TiC2N6H12F6 (C2/m) by r²SCAN+rVV10 => one-dimensional rms displacement of Ti atoms at 0 K 0.049 Å, one-dimensional rms displacement of C atoms at 0 K 0.065 Å, one-dimensional rms displacement of N atoms at 0 K 0.079 Å, one-dimensional rms displacement of H atoms at 0 K 0.144 Å, one-dimensional rms displacement of F atoms at 0 K 0.075 Å
TbBS3 (Pna21) by r2SCAN meta-GGA => one-dimensional rms displacement of Tb atoms at 0 K 0.037 Å, one-dimensional rms displacement of B atoms at 0 K 0.061 Å, one-dimensional rms displacement of S atoms at 0 K 0.052 Å
B3AsO6 (C2) by r2SCAN meta-GGA => one-dimensional rms displacement of B atoms at 0 K 0.053 Å, one-dimensional rms displacement of As atoms at 0 K 0.041 Å, one-dimensional rms displacement of O atoms at 0 K 0.059 Å
Ag2As2O7 (Fd-3m) by r2SCAN meta-GGA => one-dimensional rms displacement of Ag atoms at 0 K 0.036 Å, one-dimensional rms displacement of As atoms at 0 K 0.031 Å, one-dimensional rms displacement of O atoms at 0 K 0.055 Å